Simulation summary

Task: estimate the hybrid DFT (HSE06) result for tetragonal P42/nmc HfO2 co-doped with Sc on 3.12% of cation sites and H on 1.56% of anion sites (unstressed, disorder represented by a single Hf31ScO63H quasirandom cell) (remark: the same calculation in r2SCAN+rVV10 missed its lab check; functionals disagree widely).
Answer: mean static k value at fixed strain 81.5, smallest principal static relative permittivity, strain-clamped 17.5, intermediate principal value of the clamped static dielectric tensor 112.6 and maximum principal value of the clamped static dielectric tensor (constant strain) 114.5

Task: estimate the r2SCAN+rVV10 result for the reaction HfCl4 → HfCl3* + Cl* at a full inhibitor layer of (dimethylamino)trimethylsilane (bound by SiMe3(NMe2) → SiC5H14N* + ½ H2; 1.9 per nm²), less one molecule per cell, on bare Ru(0001) (1.57 nm² cell) (remark: not checked against measurements).
Answer: ΔE‡ relative to the separated reactants -2.52 eV, activation barrier from the adsorbed state 0.66 eV, TS energy on the inhibited surface relative to that on the uninhibited surface, each at its best site 0.30 eV and energy change of reaction from isolated reactants to adsorbed products -2.95 eV

Q: What does ωB97M-V//ωB97X-D3(BJ) give for gaseous SiH3CH2SiH2 (remark: not checked against measurements)?
A: The first adiabatic ionization energy (cation relaxes to a rearranged structure) is 6.51 eV.

Task: estimate the PBEsol on r2SCAN geometries result for a Ge dopant on a Si site (Ge_Si) in MoSi2 (molybdenum disilicide) (I4/mmm, #139) (remark: not checked against measurements; may not be converged with the cell's size).
Answer: defect formation energy of dissolved Ge, chemical potentials fixed by bulk Ge and bulk Si 0.67 eV

Q: What does ωB97X-D3(BJ) give for gaseous CFBrI⁻ (singlet, anion of: bromofluoroiodomethyl radical)?
A: The C–F interatomic distance is 1.355 Å, the C–Br interatomic distance is 2.102 Å, the C–I interatomic distance is 2.368 Å, the Br–C–F valence angle is 102 deg, the Br–C–I valence angle is 102 deg and the F–C–I valence angle is 102 deg.

Task: estimate the ωB97M-V//ωB97X-D3(BJ) result for the gas-phase dissociative electron attachment e⁻ + MgH(vinyl) → Mg(vinyl) + H⁻ (remark: not checked against measurements).
Answer: thermochemical reaction threshold ΔE(0 K) 2.30 eV

Q: What does LAK + Boltzmann transport with a constant mean free path give for filled skutterudite SrRu4Sb12 (structure optimized with r2SCAN) (remark: the same calculation in r2SCAN missed its lab check; may not be converged)?
A: The apparent charge-carrier density from the modulus of the mean Hall constant at 295 K is 0.604 ×10²² cm⁻³ and the carrier Hall mobility normalised to a mean free path of 1 nm at 295 K is 1.87 cm² V⁻¹ s⁻¹.

Q: What does DFT (PBEsol) give for h-BN-like AlN with 16.7% La substitution on the cation sublattice, layers constrained to be planar (pinned to the wurtzite polymorph's (0001) surface mesh, biaxial in-plane strain of 0%, cation disorder from a single Al40La8N48 SQS) (remark: not checked against measurements)?
A: The unit-cell dimension a is 3.251 Å and the c-axis lattice constant is 5.131 Å.